elementary step H2* → 2 H* on the Al-terminated (110) surface of Al3Ta bearing 10.0 preadsorbed C per nm², A = 1.4 nm² by rev-vdW-DF2 (remark: this method missed its lab check on clean surfaces' barriers; the surface itself rearranges; the layer rearranges into a lower form than its reference; counts from the reactant's rearranged layer; may include a further rebuilding of the surface; a lower path may have been missed) => activation energy (Ea) relative to the adsorbed reactant state 0.38 eV
Si2N2O in Cmc21, N on O's site next to interstitial H, in its lowest form at each charge by DFT-HSE06 (remark: not checked against measurements) => relaxation volume in charge state +1 with the Fermi level at the valence band maximum -0.6 Å³, relaxation volume in charge state +1 with the Fermi level at the conduction band minimum 8.6 Å³
gas-phase dissociative electron attachment e⁻ + GaCl2(iPr-amd) → GaCl2⁻ + iPr-amd, iPr-amd: N,N'-diisopropylacetamidinato by PBE0-D3(BJ)//ωB97X-D3(BJ) (remark: not checked against measurements) => thermodynamic threshold energy at 0 K 1.19 eV
bare TiO2 anatase (101) surface, surface Ti atom (bonded to 5 O, and to F of the adsorbate; 0.6 Å below the adsorbate-free surface's top heavy atom) beside reacted SiF4 (split into F3Si (on O and Ti) and F (on Ti)), coverage 0.86 × 10¹⁴ cm⁻² by PBEsol ΔSCF on r2SCAN+rVV10 geometries (remark: its lab check passed, but had no case like this; its calibration, in a metal, may not carry over; other products may be lower; less sure, as electrons probably drifted into a level that the hole pulls down; less sure for a transition metal in a compound) => Ti 2p3/2 binding energy (referenced to the vacuum level of the adsorbate-free surface, calibrated to one measured line) 463.45 eV
Mo(CO)6 adsorbed on 4H-SiC(0001), with one H on each top Si atom, coverage 1.02 per nm², intact by ωB97M-V//r2SCAN+rVV10 (remark: not checked against measurements) => Ead (negative values indicate attraction to the surface) -0.37 eV
a free-standing (001) film of 6 cation layers cut from antipolar orthorhombic (Pbca) Hf0.5Zr0.5O2, indexed on a 10.0 × 5.2 × 5.1 Å cell, Hf and Zr in alternate planes, bare, doped with 2 La for Hf and 1 O vacancy per 53 Å² cell, dopants in the second cation layer by r2SCAN+rVV10 (remark: not checked against measurements; the k-mesh can miss a band edge) => ionisation potential of the dopant-side surface 7.89 eV, ionisation potential of the surface furthest from the dopants 6.61 eV, EA (surface nearest the dopants) 4.38 eV, electron affinity (E_vac − EC), far face 3.10 eV, calculated band gap (counting any surface states) 3.51 eV
lattice diffusion of N in Ru by DFT-PBEsol (remark: the same calculation in r2SCAN missed its lab check) => diffusion activation energy Q, including any defect formation 1.06 eV
surface reaction NiCl2* + Al* → AlCl* + NiCl* on the Al-terminated NiAl(100) surface by optB88-vdW//rev-vdW-DF2 (remark: this method puts whole depositions too far uphill) => surface reaction energy ΔE, each adsorbate in its own cell 0.12 eV
XeF2/Ge(100)-(2×1) with OH and H on opposite ends of each dimer and every OH on the same side of the row, molecularly adsorbed at 0.78 per nm² by r2SCAN+rVV10 (remark: at best metastable, as a reacted form is lower in r2SCAN+rVV10) => surface distortion energy 0.08 eV, adsorbate distortion energy 0.02 eV, adsorbate-surface interaction energy E_int at the adsorbed geometry -0.57 eV, ΔEc,nl on adsorption (nonlocal dispersion term) -0.19 eV, ZPE change on adsorption 0.01 eV, highest-frequency harmonic mode of the adsorbate 541 cm^-1
Ga2O3 in the amorphous phase, O atom (neighbours Ga at 1.87 Å (which has 4 O), Ga at 1.90 Å (5 O), Ga at 1.96 Å (4 O); 2.37 Å from the defect) at interstitial H (charge -1; as H on metal; nearest metals Ga at 1.7 Å, Ga at 1.9 Å, Ga at 2.8 Å, Ga at 3.2 Å and Ga at 3.3 Å) by LAK ΔSCF on r2SCAN geometries (remark: not checked against measurements; a learned potential made the glass; usually not the lowest form at this charge; without the cell's charged background, about 0.2 eV higher per unit of positive charge) => oxygen 1s core-level binding energy minus its mean value in the film without defects -0.94 eV
Ge,Ti-codoped polar orthorhombic ZrO2 (Pca2₁) with 3.12% Ge and 3.12% Ti on the cation sites, σ = 0, one Zr30GeTiO64 SQS supercell, coherent polarization reversal with polar/spacer layer exchange by HSE06 on r2SCAN+rVV10 geometries => calculated band gap (at the transition state) 4.95 eV
Ag in Fm-3m, carbon hopping between interstitial positions, CH4/H2 atmosphere at 1 bar per gas, treated as a dilute solid solution with no compound precipitation by r2SCAN+rVV10 + harmonic transition-state theory on rescaled r2SCAN geometries and vibrations (remark: the same calculation in r2SCAN missed its lab check on diffusivities) => log10 permeability in atoms/(m·s) at 100 °C -49.2, log10 permeability in atoms/(m·s) at 400 °C -14.3, log10 permeability in atoms/(m·s) at 800 °C 2.1
zincblende InP in F-43m, carbon at an interstitial site (C_i), neutral defect with 2 unpaired electrons, concentration 1 × 10²⁰ cm⁻³ by HSE06 (partly with r2SCAN force constants) + T-matrix and Boltzmann transport (remark: the same calculation in r2SCAN missed its lab check; leaves out scattering by the defect's spin or reorientation; rough, as an atom is too loosely held to be harmonic) => lattice thermal conductivity κL at room temperature with the defect modeled as a massless force-constant perturbation 26.0 W/(m·K)
homogeneous gas-phase protolytic reaction between HfCl3I and HI producing HfCl2I2 and HCl by CCSD(T)//ωB97X-D3(BJ) (remark: the same calculation in ωB97M-V missed its lab check on activation energies; its basis overbinds saddles with such heavy atoms, so the barrier is probably too low) => ΔH‡(298 K) relative to separated reactants on the singlet surface 34.9 kJ/mol
homogeneous gas reaction SiH2Cl2 + Br → SiHCl2 + HBr (abstraction by Br) by CCSD(T)//ωB97X-D3(BJ) (remark: the same calculation in ωB97M-V missed its lab check on activation energies; the saddle lies below the separated products; its basis overbinds saddles with such heavy atoms, so the barrier is probably too low) => enthalpy barrier at 298 K with respect to the free reactants on the doublet potential energy surface 18.9 kJ/mol
reaction Si2Cl6* → 2 SiCl3* on Si-terminated CoSi2(111) precovered with 3.4 acac per nm², 1.49 nm² cell, acac: acetylacetonate by rev-vdW-DF2 (remark: this method missed its lab check on clean surfaces' barriers; the surface itself rearranges; the layer rearranges into a lower form than its reference; the layer has a lower arrangement that the search missed; counts from the reactant's rearranged layer; the top may be too high, as its layer is in a higher form than the reactant's; the barrier may be too low, as DFT didn't follow the whole path) => activation energy (Ea) relative to the adsorbed reactant state 1.48 eV
cubic TeZn, tin dopant on a tellurium site (SnTe), N_defect = 1e20 cm^-3, charge state -2, free-carrier scattering omitted by HSE06 (partly with r2SCAN force constants) + T-matrix and Boltzmann transport (remark: the same calculation in r2SCAN missed its lab check on dopants that give free carriers; the defect's scattering is probably a little low; the change in the bonds probably reaches beyond the atoms calculated) => lattice thermal conductivity κL at room temperature for a boundary mean free path of 20 nm 2.32 W/(m·K), lattice thermal conductivity κL at room temperature for a boundary mean free path of 100 nm 4.71 W/(m·K), lattice thermal conductivity κL at room temperature for a boundary mean free path of 1000 nm 9.28 W/(m·K)
CH2CCH2 adsorbed on Al/Cu-terminated η2-CuAl(001) (axes b < c < a) by r2SCAN+rVV10//rev-vdW-DF2 (remark: the same calculation in rev-vdW-DF2 missed its lab check on binding energies) => G_ads (harmonic), 10 Pa, 200 °C -1.11 eV, G_ads (harmonic), 10 Pa, 300 °C -0.83 eV, G_ads (harmonic), 10 Pa, 400 °C -0.56 eV
reaction Rh(CO)* → Rh* + CO* on Si-terminated MnP-type RhSi(011) (axes b < a < c) precovered with 2.5 Cl per nm², A = 1.58 nm² by rev-vdW-DF2 => stretched Rh-C bond length in the TS geometry (bond breaking) 2.66 Å, ν_imag of the transition state (magnitude, slab frozen) 33 cm^-1, q_Bader(ads) at the TS -0.56 e, zero-point energy correction to the forward activation energy -0.02 eV
reaction HfCp2(NH)* + H* → HfCp(NH)* + CpH* on Hf/N-terminated HfN(100) by r2SCAN+rVV10//rev-vdW-DF2 (remark: this method puts whole depositions too far uphill; an adsorbate's ring lies on the surface, and has nearly left its metal) => surface reaction energy ΔE, each adsorbate in its own cell 0.37 eV
TiBr4* → TiBr3* + Br* on Si-terminated C54-TiSi2(111) with 17.6 H/nm² preadsorbed, A = 1.36 nm² by r2SCAN+rVV10//rev-vdW-DF2 (remark: the same calculation in rev-vdW-DF2 missed its lab check on clean surfaces' barriers; the layer has a lower arrangement that the search missed; the surface itself rearranges; the search may have missed a lower arrangement of the layer; may include a further rebuilding of the surface; it binds differently on the clean surface) => change in transition-state energy from the clean surface, with both energies relative to the gas 0.90 eV
the reaction MoCp2Cl2* → Mo(cyclo[CCHCHCHCH])CpCl2* + H* on Mo(110) precovered with 11.4 H per nm², 1.75 nm² cell by RPBE//rev-vdW-DF2 (remark: any barrier to entering the layer is left out) => saddle-point energy with respect to the gaseous reactant 0.81 eV
Cl-substituted ZnSe (F-43m, Se-site dopant fraction 6.25%, dopant concentration 1.4×10²¹ cm⁻³), neutral dopants arranged periodically, cell fixed to the undoped r2SCAN cell by DFT-r2SCAN (remark: not checked against measurements) => change in the Fermi level's height above the CBM on including SOC (rigid bands of the undoped host filled with as many electrons) 0.000 eV
orthorhombic (Pca2_1) Hf0.5Zr0.5O2(001) ferroelectric capacitor with O-terminated IrO2(100) electrodes at zero bias, 8 cation planes thick, ordered alloy, rutile IrO2 strained to fit the film, abrupt single-domain model, polarization counted from cubic fluorite, with 1/2 O added and 1/2 H added for each outermost cation at its top interface, polarized toward the top interface by HSE06 band edges on the r2SCAN+rVV10 line-up (remark: this method missed its lab check; sensitive to spin) => electron injection barrier at the electrode from which the polarization points away 4.04 eV, φBn at the interface where P points from the film into the electrode 4.17 eV, hole barrier Φh at the interface with negative bound polarization charge 1.75 eV, hole barrier Φh at the interface with positive bound polarization charge 1.61 eV
non-crystalline Ga-Zn oxide of metal composition Ga:Zn = 1:2, O atom (bonded to 2 Ga and 1 Zn at 1.86 to 2.01 Å), non-defective cell, melt-quench realization 7 by DFT-r2SCAN (remark: such values missed their lab check; a learned potential made the glass) => ¹⁷O quadrupole coupling constant (C_Q) 6.18 MHz, asymmetry parameter of the nuclear quadrupole interaction 0.20
Zn-Ge co-doped wurtzite GaN with 12.5% Zn and 12.5% Ge on the cation sites, cell and ions relaxed to zero stress, single Ga36Zn6Ge6N48 SQS cell by DFT-HSE06 (remark: not checked against measurements) => clamped static relative permittivity perpendicular to the c axis 9.70, ε33^S (static) 10.78
the aqueous cleavage of the B-O bond of B(OH)2-OSi(OH)3 (a cluster model of borosilicate glass) by F⁻, 6 further explicit waters, etchant at 1 mol/L, associative path by ωB97M-V/SMD//B3LYP-D4 (remark: this method missed its lab check) => free energy of the pre-reaction complex with respect to the isolated reactants at 25 °C 1.6 kJ/mol, first transition-state free energy referenced to the reactants at infinite separation (boron–fluorine bond formation, 25 °C) 24.7 kJ/mol, ΔG(separated reactants → intermediate adduct) at 25 °C -9.8 kJ/mol, G_rel(TS2) at 25 °C (B–O bond rupture, isolated reactants = 0) 46.6 kJ/mol, G(product complex) − G(separated reactants) at 25 °C -2.9 kJ/mol
In in I4/mmm, body-centred tetragonal structure, in shear on (011) along [1-11], other stresses relaxed by DFT-r2SCAN (remark: this method missed its lab check; in r2SCAN the structure is unstable, or nearly so, even before it's strained; so low a stress is rough, and there may be a later peak; the functionals may not fail in the same way; earlier instabilities weren't tested) => ideal shear strength (first maximum of the true stress) 0.23 GPa, ideal-strength-to-shear-modulus ratio 0.050
HfZrO4 in Pc, Al on Hf's site next to Al on Hf's site, polar orthorhombic phase, Hf and Zr in alternate (001) planes, charge -1, spin 1/2, about C1 symmetry, nucleus: Zr with 7 O at 2.05 to 2.35 Å, 3.52 Å from the atom with the most spin by DD-PBE0 on HSE06 geometries (remark: this charge is never the stable one; the isotropic part lacks core polarization) => anisotropic component (A∥ − A_iso)/2 of the ⁹¹Zr hyperfine tensor -0.35 MHz
reaction Ir(EtCp)(chd)* → Ir(cyclo[C(CHCH3)CHCHCHCH])(chd)* + H* on Ir(211) precovered with 5.5 H per nm², 1.82 nm² cell, chd: 1,3-cyclohexadiene by r2SCAN+rVV10//rev-vdW-DF2 (remark: the same calculation in rev-vdW-DF2 missed its lab check on clean surfaces' barriers; the clean surface's value is doubtful) => change in transition-state energy from the clean surface, with both energies relative to the gas 1.84 eV
pristine aluminum (100) surface, one impact of a neutral 50 eV Ar atom, θi = 0° from the normal, aim point 0.1 Å off the topmost Al, impact parameter b = 0.10 Å (top Al) and 1.90 Å (Al, 2.1 Å deep), T_slab = 0 K by r2SCAN molecular dynamics (remark: the slab is thin for this impact; one trajectory, not a mean) => E_kin of the remaining atoms at the final time step (319 fs) 2.77 eV, potential-energy increase ΔEp in the final frame, at 319 fs 5.59 eV, heat carried away to the surrounding material via damping during the entire 319 fs simulation 39.03 eV
bare (001) surface of monoclinic HfO2, surface Hf atom (bonded to 5 O, and to O of the adsorbate; 0.8 Å below the adsorbate-free surface's top heavy atom) beside intact adsorbed N2O, coverage 0.95 × 10¹⁴ cm⁻² by r2SCAN ΔSCF on r2SCAN+rVV10 geometries (remark: its lab check passed, but had no case like this; the surface is metastable, as it has a lower form; less sure for a transition metal in a compound) => Hf 4f7/2 CLS relative to the substrate component 0.07 eV, Hf 4f7/2 core-level shift excluding final-state screening, relative to the same line of the substrate -0.09 eV, ΔBE_final(Hf 4f7/2) vs. substrate peak 0.16 eV